Calculated properties

* a-InGaZnO4 (cooling rate 270 K/ps), In atom (neighbours O at 2.05, 2.08, 2.10 and 2.24 Å; nearest metal Ga at 2.94 Å; 2.4 Å from the defect) at an O vacancy (charge +1; the missing O was bonded to 2 In and 1 Ga; nearest metals In at 1.1 Å, In at 2.4 Å, Ga at 2.9 Å, Ga at 3.3 Å and Zn at 3.7 Å): r2SCAN (remark: not checked against measurements; a learned potential made the glass; the structure isn't a minimum in HSE06; this method's Ga and In couplings were 30 to 70% too small in two measured radicals; the isotropic part lacks core polarization; this form is never the stable one in HSE06) A_iso(¹¹⁵In) 1122 MHz, principal value of A(¹¹⁵In) with the smallest magnitude 1070 MHz, intermediate-magnitude principal value of the ¹¹⁵In hyperfine tensor 1072 MHz, principal value of A(¹¹⁵In) with the largest magnitude 1226 MHz